Simulation summary

1. Ir in Fm-3m, In on Ir's site at the top of the slip by 1/6[11-2] on (111): DFT-r2SCAN Bader charge of In at the site nearest the fault plane 1.01 e, nearest-neighbour distance of In at the site closest to the fault plane 2.721 Å, Bader charge on In in the bulk-like region far from the fault 1.03 e, In nearest-neighbour distance far from the fault plane 2.758 Å, relaxation volume Ω_rel in the bulk-like region distant from the fault 4.6 Å³